compound  case  theory  remark  Co 2p3/2 XPS peak position on a Fermi-referenced binding-energy scale calibrated with one measured line [eV]
clean Co(0001)  surface Co atom (bonded to 9 Co, and to N of the adsorbate; level with the adsorbate-free surface's top heavy atom; one of 2 alike) beside reacted NF3 (split into N (on Co) and 3 × F (on Co)), coverage 1.19 per nm²  PBEsol ΔSCF on r2SCAN+rVV10 geometries  its lab check passed, but had no case like this; its calibration, in a metal, may not carry over; other products may be lower; about the mean of a spin-split line  778.52
pristine CoSi₂(111) terminated by a complete Si–Co–Si triple layer  surface Co atom (bonded to 7 Si, and to Hf of the adsorbate; 0.5 Å below the adsorbate-free surface's top heavy atom) beside intact adsorbed HfCl4, coverage 0.91 per nm²  PBEsol ΔSCF on r2SCAN+rVV10 geometries  its lab check passed, but had no case like this; its calibration, in a metal, may not carry over; at best metastable, as a reacted form is lower  778.74